First-principles data

InGaO₃ II, neutral antisite indium on the gallium sublattice, 30-atom host supercell by HSE06@PBE => calculated largest E_g near the Fermi energy 3.209 eV, calculated energy gap between occupied and unoccupied states 3.209 eV [experiment: undoped InGaO3 (β-Ga2O3 type, C2/m): band gap = 3.3 eV (approximate)]
HfSnS₄(010) surface (Pc), slab thickness = 12.6 Å by PBE0@PBE => calculated electronic band gap 2.13 eV
hexagonal close-packed Y(101̄1) surface, slab thickness = 5.4 Å by r²SCAN => density of electronic states g(E) within roughly 0.2 eV on either side of the Fermi level 2.039 states/eV per atom
C54 TiGe₂(100) surface (Fddd), slab thickness = 3.7 Å by revPBE => density of electronic states g(E) within roughly 0.2 eV on either side of the Fermi level 0.673 states/eV per atom